| formula | space group | theory | permittivity at 633 nm (ε1) | permittivity at 633 nm (ε2) |
|---|---|---|---|---|
| Ta5RuRh4 | P4/mmm | r²SCAN | 6.6 | 25 |
| ZrVGe | P4/nmm | r²SCAN | 3.1 | 23 |
| Ba4AuBi2 | R-3m | r2SCAN+rVV10 | 12 | 6.4 |
| MgTaCoIr | F-43m | r²SCAN | 15 | 20 |
| La4GeTeSe2 | P2/m | r2SCAN+rVV10 | 3.4 | 6.3 |
| AgGa4Al | C2/c | r²SCAN | -38 | 28 |
| Pt4Ag | R-3m | r²SCAN | -17 | 19 |
| YIrBi | F-43m | r2SCAN+rVV10 | 11 | 10 |
| HfTi2Ni9 | P4/mmm | r²SCAN | 4.6 | 56 |
| ScMg2Au2Zn2 | R-3m | r²SCAN | -7.0 | 13 |
| BaCaAgZn | F-43m | r²SCAN | -2.6 | 8.0 |
| TiNb10 | C2/m | r²SCAN | -3.4 | 16 |
| L12 NbRu3 | - | r²SCAN | -0.57 | 26 |
| Mg3Rh2In2 | R-3m | r²SCAN | -1.0 | 13 |
| Ti6ZnIn | P4/mmm | r²SCAN | -3.3 | 22 |
| Ta3NbMn2 | P4/mmm | r²SCAN | 2.9 | 28 |